Simulation summary

W randomly substituted for Mo in molybdenum (Mo) (space group Im-3m) (6.0 for every 100 atomic sites of the perfect crystal) was studied in r²SCAN on PBEsol geometries, where its estimated relative weight of Mo states in the Fermi-level PDOS equals 95 % and its estimated relative weight of W states in the Fermi-level PDOS equals 5 %.
Within r²SCAN on PBEsol geometries, Ru₆₀Mo₁₅N₂₅ (amorphous) (from a melt-quench simulation) (remark: a learned potential made the glass) is found to have an approximate ruthenium share of the summed partial densities of states at the Fermi energy of 82 %, an approximate molybdenum share of the summed partial densities of states at the Fermi energy of 14 % and an approximate nitrogen share of the summed partial densities of states at the Fermi energy of 4 %.
Randomly placed Ag atoms on W sites in W (space group Im-3m) (12.0 per 100 lattice sites) was studied in r²SCAN on PBEsol geometries, where its estimated relative weight of W states in the Fermi-level PDOS equals 93 % and its estimated relative weight of Ag states in the Fermi-level PDOS equals 7 %.
Within r²SCAN on PBEsol geometries, Ti randomly substituted for Al in aluminum (Al) (space group Fm-3m) (2.9 for every 100 atomic sites of the perfect crystal) is found to have an estimated relative weight of Al states in the Fermi-level PDOS of 72 % and an estimated relative weight of Ti states in the Fermi-level PDOS of 28 %.
Sn randomly substituted for Ir in iridium (Ir) (space group Fm-3m) (2.9 for every 100 atomic sites of the perfect crystal) was studied in r²SCAN on PBEsol geometries, where its estimated relative weight of Ir states in the Fermi-level PDOS equals 99 % and its estimated relative weight of Sn states in the Fermi-level PDOS equals 1 %.
Within r²SCAN on PBEsol geometries, Zr randomly substituted for Rh in rhodium (Rh) (space group Fm-3m) (2.9 for every 100 atomic sites of the perfect crystal) is found to have an estimated relative weight of Rh states in the Fermi-level PDOS of 99 % and an estimated relative weight of Zr states in the Fermi-level PDOS of 1 %.
Within r²SCAN on PBEsol geometries, randomly placed Ag atoms on Ni sites in NiSi (space group Pnma) (12.0 per 100 lattice sites, or 24% of the Ni sites) is found to have an estimated relative weight of Ni states in the Fermi-level PDOS of 68 %, an estimated relative weight of Si states in the Fermi-level PDOS of 23 % and an estimated relative weight of Ag states in the Fermi-level PDOS of 9 %.